[r²SCAN] Li2RhCl6 in No. 14: mh* (∥ b) = 2.9 m_0, hole band mass in a direction inclined at 2° to [100] = 18 m_0
[r2SCAN+rVV10] K4SrBr6 in No. 167: hole effective mass in the ab plane = 5.2 m_0, hole effective mass along the c axis = 30 m_0
[r²SCAN] Li4AlSbO6 in No. 5: effective mass of holes in a direction inclined at 9° to [101] = 1.2 m_0, effective mass of holes in a direction inclined at 9° to [10−1] = 4.1 m_0, mh* (∥ b) = 4.2 m_0
[r2SCAN+U+rVV10] CsTl2TiBr6 in No. 12: hole effective mass along the a axis = 3.0 m_0, mh* (∥ b) = 6.2 m_0